Crystal & System & Theory & Remark & Result \\
\hline
bare, unpassivated (001) surface of the C54 polymorph of TiSi2 & surface Ti atom (bonded to 7 Si, and to N of the adsorbate; level with the adsorbate-free surface's top heavy atom) beside intact adsorbed NH2, θ = 0.64 nm⁻² & r2SCAN ΔSCF on r2SCAN+rVV10 geometries & its lab check passed, but had no case like this; the thin slab distorts; the surface is metastable, as it has a lower form & titanium 2p3/2 core-electron binding energy shift (ΔCEBE) from the same level in the substrate 0.61 eV; ΔBE_initial(Ti 2p3/2) vs. substrate peak 0.93 eV; core-hole screening contribution to the Ti 2p3/2 BE shift relative to the substrate signal -0.32 eV \\
HF-promoted aqueous hydrolysis of Si(OH)2F-F at the Si-F bond & with 3 extra explicit water molecules and 1 M etchant, via an associative route & LC-ωPBE-D3(BJ)/SMD//B3LYP-D4 & this method missed its lab check; the change with temperature is unreliable & decadic logarithm of the Eyring–Polanyi rate per bond in s⁻¹ at 80 °C with etchant at 1 mol dm⁻³ 3.0 \\